formula; space group; method; magnetic moment [μB/atom]
Ru2Cu; P-6m2; r²SCAN; 0.17